Simulation summary

formula & space group & system & method & remark & formation energy E_f [eV] \\
\hline
Al5In3PAs7 & #6 & point defect P_i^×, 32-atom host supercell, chemical potentials taken from the elemental phases & DFT-HSE06 & doubtful: it includes the strain energy of another functional's geometry & 3.33 \\
Ga2In5Te5Se2 & #1 & point defect V_Se^× (next to 6 In), 42-atom host supercell, chemical potentials taken from the elemental phases & DFT-PBEsol & doubtful & 1.50 \\
Y6CaSe8 & #225 & point defect B_i^×, 60-atom host supercell, chemical potentials taken from the elemental phases & DFT-HSE06 & doubtful: it includes the strain energy of another functional's geometry & 2.13 \\
Hf4S5Se3 & #156 & point defect V_Se^× (site 1 of 3), 36-atom host supercell, chemical potentials taken from the elemental phases & r2SCAN+D3(BJ)-ATM & - & 3.87 \\